First-principles data

Task: estimate the HSE06 on r2SCAN geometries result for a Ga atom (bonded to 6 O at 1.90 to 2.15 Å) in non-crystalline InGaZnO₄ (no defects, quench #4) (remark: such values missed their lab check; a learned potential made the glass).
Answer: gallium-71 quadrupolar coupling C_Q -6.8 MHz